We ran r2SCAN, for the best-conducting or the mean polarisation on C15 HfZn2 [Fd-3m, #227] (remark: above a zero of ε1 at 2.85 eV that is too damped to count) and found that its energy ħω_pl of the lowest plasma resonance (highest-conductivity or mean polarisation) is 14.66 eV.

When ThRu3Si2 [P6/mmm, #191] (wavelength: 633, thickness: 10) is calculated with PBE, for the best-conducting or the mean polarisation, the energy ħω_pl of the lowest plasma resonance (highest-conductivity or mean polarisation) is 16.67 eV.

We ran r2SCAN, for the best-conducting or the mean polarisation on CaLuNi [Cmcm] and found that its energy ħω_pl of the lowest plasma resonance (highest-conductivity or mean polarisation) is 11.31 eV.

We ran r2SCAN, for the best-conducting or the mean polarisation on Li2Mg2HgCd5 [P2_1/m, #11] and found that its energy ħω_pl of the lowest plasma resonance (highest-conductivity or mean polarisation) is 8.66 eV.